DFT results

DFT (PBEsol) gives Ti_4 cluster on the clean TiN(100) surface (lowest-energy isomer identified, without surface reaction) (remark: the same calculation in r2SCAN+rVV10 missed its lab check) a binding energy per atom relative to isolated adatoms (positive = bound) of 1.45 eV, a single-atom removal energy, referenced to an isolated adatom on the surface of 2.70 eV, an E/atom above the bulk metal of 0.93 eV, a mean adsorption energy per atom relative to free atoms (positive = exothermic) of 4.90 eV and an energy to split into supported clusters of 2 and 2 atoms of 2.60 eV.